Computed values

Compound & Symmetry & System & Functional & Result \\
\hline
tetragonal PtGeSi & P4/nmm, No. 129 & - & DFT-PBEsol & product of resistivity and electron mean free path in the ab plane 12.94 10⁻¹⁶ Ω m²; bulk resistivity × MFP, c direction 11.11 10⁻¹⁶ Ω m²; Poisson's ratio (Hill) 0.447; longitudinal acoustic velocity (polycrystalline average) 4.121 km s⁻¹; polycrystalline transverse sound velocity 1.273 km s⁻¹; Debye temperature derived from elastic moduli 168.0 K \\
Lu2C & P-3m1 & - & DFT-r2SCAN & product of resistivity and electron mean free path in the ab plane 20.34 10⁻¹⁶ Ω m²; bulk resistivity × MFP, c direction 44.96 10⁻¹⁶ Ω m² \\
trigonal tungsten vanadium carbide (WVC) & P-3m1, No. 164 & - & DFT-PBEsol & product of resistivity and electron mean free path in the ab plane 10.52 10⁻¹⁶ Ω m²; bulk resistivity × MFP, c direction 8.421 10⁻¹⁶ Ω m²; Poisson's ratio (Hill) 0.255; longitudinal acoustic velocity (polycrystalline average) 6.437 km s⁻¹; polycrystalline transverse sound velocity 3.690 km s⁻¹; Debye temperature derived from elastic moduli 540.6 K \\
tetragonal MgPt2Ga intermetallic & P4/mmm, No. 123 & - & DFT-PBEsol & product of resistivity and electron mean free path in the ab plane 17.28 10⁻¹⁶ Ω m²; bulk resistivity × MFP, c direction 6.877 10⁻¹⁶ Ω m²; Poisson's ratio (Hill) 0.318; longitudinal acoustic velocity (polycrystalline average) 4.426 km s⁻¹; polycrystalline transverse sound velocity 2.284 km s⁻¹; Debye temperature derived from elastic moduli 310.2 K \\
hexagonal SrCu2 intermetallic & P6/mmm, No. 191 & - & DFT-r2SCAN & product of resistivity and electron mean free path in the ab plane 12.65 10⁻¹⁶ Ω m²; bulk resistivity × MFP, c direction 19.51 10⁻¹⁶ Ω m² \\
rhombohedral gallium carbide (Ga3C) & R-3m, No. 166 & - & DFT-r2SCAN & product of resistivity and electron mean free path in the ab plane 10.89 10⁻¹⁶ Ω m²; bulk resistivity × MFP, c direction 8.989 10⁻¹⁶ Ω m² \\
rhombohedral zirconium ruthenium silicide (ZrRuSi2) & R-3m, No. 166 & lattice parameters set to ZrCoSi2 values & DFT-PBEsol & product of resistivity and electron mean free path in the ab plane 11.28 10⁻¹⁶ Ω m²; bulk resistivity × MFP, c direction 20.26 10⁻¹⁶ Ω m² \\
hexagonal RuIr intermetallic & P-6m2, No. 187 & - & OFR2 & product of resistivity and electron mean free path in the ab plane 5.063 10⁻¹⁶ Ω m²; bulk resistivity × MFP, c direction 4.793 10⁻¹⁶ Ω m² \\